Calculations on monoclinic CdZn2O3 (space group Cc) with derived from HSE06, and from the study of doping limits (r2SCAN, against HSE06's band edges) yield an energy span from the hole-doping limit to the electron-doping limit of 3.50 eV.
With derived from HSE06, and from the study of doping limits (r2SCAN, against HSE06's band edges), we obtain for Zn2SnGeN4 (space group I-4) an energy span from the hole-doping limit to the electron-doping limit of 1.62 eV.
Calculations on tetragonal AgCuI2 (space group I-42d) with derived from HSE06, and from the study of doping limits (r2SCAN, against HSE06's band edges) yield an energy span from the hole-doping limit to the electron-doping limit of 0.80 eV.
Calculations on orthorhombic MgZnS2 (space group Pna2_1) with derived from HSE06, and from the study of doping limits (r2SCAN, against HSE06's band edges) yield an energy span from the hole-doping limit to the electron-doping limit of 3.65 eV.